Simulation summary

With r2SCAN with HSE06 band edges, we obtain for La vacancy in LaZnPO (space group P4/nmm) an ε(0/-) − Ev of 0.02 eV, an Ec − ε(0/-) of 1.42 eV, an ε(-/2-) − Ev of 0.07 eV, an Ec − ε(-/2-) of 1.36 eV, an ε(2-/3-) − Ev of 0.16 eV and an Ec − ε(2-/3-) of 1.27 eV. With HSE06, we obtain for Al3Fe (111) (space group P42/mnm) (top layer Al, then 2 Al, from the bulk band edges) an ionisation energy of 4.67 eV. Calculations on a strontium vacancy (VSr) in GaS5ScSr2 (space group Cmc21) (Wyck. 4a, frac. coords. 0 0.12 0) with DD-RSH-CAM yield an ε(2+/0) − Ev of 1.08 eV, an Ec − ε(2+/0) of 2.48 eV, an ε(0/2-) − Ev of 1.42 eV and an Ec − ε(0/2-) of 2.14 eV. With r²SCAN, we obtain for IrO6Sr3 (10-1) (space group P21/c) (top layer O, then O) an E − E_VBM of occupied surface states of 0.56 eV and an average surface stress (fxx + fyy)/2 (positive in tension) of -0.3 N/m. Calculations on the (100) surface of As2Se3 (space group Pnma) (ending in Se over AsSe) with r2SCAN+rVV10 yield a change in distance of the outermost Se atoms from the slab midplane on relaxation of 0.02 Å. With r2SCAN+rVV10, we obtain for a disordered solid solution of Cu2Cd0.6Zn0.4GeTe4 (space group I-42m) an alloy formation energy relative to the end members of 1.1 meV/atom, a mixing enthalpy interaction parameter of 0.038 eV per shared site, a ρ of 6.04 g/cc and a unit-cell volume increase over the Vegard value of 0.0 %. Calculations on an oxygen vacancy (VO) in O7TaY3 (space group Cmcm) (Wyckoff site 16h, x = 0.2, y = 0.38, z = 0.53) with HSE06 (remark: The perfect crystal gains by a distortion that a defect or a carrier set off in another calculation, so it is probably unstable at 0 K, and these numbers are for the undistorted form) yield an ε(2+/0) − Ev of 3.95 eV, an Ec − ε(2+/0) of 1.17 eV, an ε(0/-) − Ev of 4.12 eV, an Ec − ε(0/-) of 1.01 eV, an ε(-/2-) − Ev of 4.22 eV and an Ec − ε(-/2-) of 0.90 eV. Calculations on Ruddlesden–Popper Ba3O7Zr2 (001) (top layer O, then Ba) with r²SCAN yield an average surface stress (fxx + fyy)/2 (positive in tension) of 1.4 N/m.